Computed values

[binary-encounter-Bethe (BEB) theory on Hartree-Fock orbitals with an ωB97M-V threshold] gaseous Zr(NH2)3, name: triamidozirconium (remark: not checked against measurements; Hartree-Fock's electronic state may differ from DFT's): electron-impact ionization rate coefficient (Maxwellian electrons, kT = 2 eV) = 1.5e-15 m³/s, electron-impact ionization rate coefficient (Maxwellian electrons, kT = 3 eV) = 6.5e-15 m³/s, electron-impact ionization rate coefficient (Maxwellian electrons, kT = 5 eV) = 2.7e-14 m³/s, electron-impact ionization rate coefficient (Maxwellian electrons, kT = 10 eV) = 1.1e-13 m³/s
[binary-encounter-Bethe (BEB) theory on Hartree-Fock orbitals with an ωB97M-V threshold] gaseous WH2Cl, name: chlorodihydridotungsten (remark: not checked against measurements; Hartree-Fock's electronic state may differ from DFT's): electron-impact ionization rate coefficient (Maxwellian electrons, kT = 2 eV) = 2.8e-16 m³/s, electron-impact ionization rate coefficient (Maxwellian electrons, kT = 3 eV) = 2.2e-15 m³/s, electron-impact ionization rate coefficient (Maxwellian electrons, kT = 5 eV) = 1.4e-14 m³/s, electron-impact ionization rate coefficient (Maxwellian electrons, kT = 10 eV) = 7e-14 m³/s
[binary-encounter-Bethe (BEB) theory on Hartree-Fock orbitals with an ωB97M-V threshold] gaseous TeCl(OEt), name: chloro(ethoxo)tellurium (remark: not checked against measurements): electron-impact ionization rate coefficient (Maxwellian electrons, kT = 2 eV) = 5.5e-16 m³/s, electron-impact ionization rate coefficient (Maxwellian electrons, kT = 3 eV) = 3.7e-15 m³/s, electron-impact ionization rate coefficient (Maxwellian electrons, kT = 5 eV) = 2.1e-14 m³/s, electron-impact ionization rate coefficient (Maxwellian electrons, kT = 10 eV) = 1e-13 m³/s
[binary-encounter-Bethe (BEB) theory on Hartree-Fock orbitals with an ωB97M-V threshold] gaseous Sn(SiCl3)Cl3, name: trichloro(trichlorosilyl)tin (remark: not checked against measurements): electron-impact ionization rate coefficient (Maxwellian electrons, kT = 2 eV) = 2.8e-16 m³/s, electron-impact ionization rate coefficient (Maxwellian electrons, kT = 3 eV) = 3.1e-15 m³/s, electron-impact ionization rate coefficient (Maxwellian electrons, kT = 5 eV) = 2.5e-14 m³/s, electron-impact ionization rate coefficient (Maxwellian electrons, kT = 10 eV) = 1.5e-13 m³/s
[binary-encounter-Bethe (BEB) theory on Hartree-Fock orbitals with an ωB97M-V threshold] gaseous ReO(OMe), name: methoxooxorhenium (remark: not checked against measurements; Hartree-Fock's electronic state may differ from DFT's): electron-impact ionization rate coefficient (Maxwellian electrons, kT = 2 eV) = 3.2e-16 m³/s, electron-impact ionization rate coefficient (Maxwellian electrons, kT = 3 eV) = 2.3e-15 m³/s, electron-impact ionization rate coefficient (Maxwellian electrons, kT = 5 eV) = 1.4e-14 m³/s, electron-impact ionization rate coefficient (Maxwellian electrons, kT = 10 eV) = 6.9e-14 m³/s
[binary-encounter-Bethe (BEB) theory on Hartree-Fock orbitals with an ωB97M-V threshold] gaseous IrCp(chd), name: (1,3-cyclohexadiene)(cyclopentadienyl)iridium (remark: not checked against measurements; Hartree-Fock's electronic state may differ from DFT's): electron-impact ionization rate coefficient (Maxwellian electrons, kT = 2 eV) = 1.5e-15 m³/s, electron-impact ionization rate coefficient (Maxwellian electrons, kT = 3 eV) = 9.1e-15 m³/s, electron-impact ionization rate coefficient (Maxwellian electrons, kT = 5 eV) = 4.9e-14 m³/s, electron-impact ionization rate coefficient (Maxwellian electrons, kT = 10 eV) = 2.3e-13 m³/s
[binary-encounter-Bethe (BEB) theory on Hartree-Fock orbitals with an ωB97M-V threshold] gaseous GeH3Ph, name: phenylgermane (remark: not checked against measurements): electron-impact ionization rate coefficient (Maxwellian electrons, kT = 2 eV) = 5.6e-16 m³/s, electron-impact ionization rate coefficient (Maxwellian electrons, kT = 3 eV) = 4.1e-15 m³/s, electron-impact ionization rate coefficient (Maxwellian electrons, kT = 5 eV) = 2.5e-14 m³/s, electron-impact ionization rate coefficient (Maxwellian electrons, kT = 10 eV) = 1.2e-13 m³/s
[binary-encounter-Bethe (BEB) theory on Hartree-Fock orbitals with an ωB97M-V threshold] gaseous VCl2, name: vanadium dichloride (remark: not checked against measurements; Hartree-Fock's electronic state may differ from DFT's): electron-impact ionization rate coefficient (Maxwellian electrons, kT = 2 eV) = 1.9e-16 m³/s, electron-impact ionization rate coefficient (Maxwellian electrons, kT = 3 eV) = 1.8e-15 m³/s, electron-impact ionization rate coefficient (Maxwellian electrons, kT = 5 eV) = 1.3e-14 m³/s, electron-impact ionization rate coefficient (Maxwellian electrons, kT = 10 eV) = 6.8e-14 m³/s
[binary-encounter-Bethe (BEB) theory on Hartree-Fock orbitals with an ωB97M-V threshold] gaseous TaFCl2, name: dichlorofluorotantalum (remark: not checked against measurements; Hartree-Fock's electronic state may differ from DFT's; a ground state's spin is unsure; spin-contaminated): electron-impact ionization rate coefficient (Maxwellian electrons, kT = 2 eV) = 5e-16 m³/s, electron-impact ionization rate coefficient (Maxwellian electrons, kT = 3 eV) = 3.1e-15 m³/s, electron-impact ionization rate coefficient (Maxwellian electrons, kT = 5 eV) = 1.7e-14 m³/s, electron-impact ionization rate coefficient (Maxwellian electrons, kT = 10 eV) = 8.2e-14 m³/s
[binary-encounter-Bethe (BEB) theory on Hartree-Fock orbitals with an ωB97M-V threshold] gaseous SiH(NHtBu)2, name: bis(tert-butylamido)hydridosilicon (remark: not checked against measurements): electron-impact ionization rate coefficient (Maxwellian electrons, kT = 2 eV) = 1.1e-15 m³/s, electron-impact ionization rate coefficient (Maxwellian electrons, kT = 3 eV) = 6.4e-15 m³/s, electron-impact ionization rate coefficient (Maxwellian electrons, kT = 5 eV) = 3.7e-14 m³/s, electron-impact ionization rate coefficient (Maxwellian electrons, kT = 10 eV) = 1.9e-13 m³/s
[binary-encounter-Bethe (BEB) theory on Hartree-Fock orbitals with an ωB97M-V threshold] gaseous Te(iPr)2, name: diisopropyltellurium (remark: not checked against measurements): electron-impact ionization rate coefficient (Maxwellian electrons, kT = 2 eV) = 1.3e-15 m³/s, electron-impact ionization rate coefficient (Maxwellian electrons, kT = 3 eV) = 7.4e-15 m³/s, electron-impact ionization rate coefficient (Maxwellian electrons, kT = 5 eV) = 3.7e-14 m³/s, electron-impact ionization rate coefficient (Maxwellian electrons, kT = 10 eV) = 1.7e-13 m³/s
[binary-encounter-Bethe (BEB) theory on Hartree-Fock orbitals with an ωB97M-V threshold] gaseous MoO2Br, name: bromodioxomolybdenum (remark: not checked against measurements; Hartree-Fock's electronic state may differ from DFT's): electron-impact ionization rate coefficient (Maxwellian electrons, kT = 2 eV) = 1.8e-16 m³/s, electron-impact ionization rate coefficient (Maxwellian electrons, kT = 3 eV) = 1.6e-15 m³/s, electron-impact ionization rate coefficient (Maxwellian electrons, kT = 5 eV) = 1.2e-14 m³/s, electron-impact ionization rate coefficient (Maxwellian electrons, kT = 10 eV) = 6.4e-14 m³/s